## YPtZn3 [P21/m]
DFT-r2SCAN results
EFG Vzz (Pt): -8.77 ×10²¹ V/m²
quadrupole asymmetry parameter for platinum: 0.08